Simulation summary

formula	system	method	remark	result
NHN* → N₂* + H* on Ru(101̄5)	-	RPBE//rev-vdW-DF2	-	activation barrier from the adsorbed reactant 1.07 eV
CH₃_ad → CH₂_ad + H_ad on Mo(110) with a pre-existing CH₃ adlayer of density 5.3 nm⁻²	cell cross-section 1.12 nm^2	optB88-vdW//rev-vdW-DF2	the same calculation in rev-vdW-DF2 missed its lab check on clean surfaces' barriers	activation barrier from the adsorbed reactant 0.57 eV; energy of the transition state less that on the clean surface, both relative to the gas 0.50 eV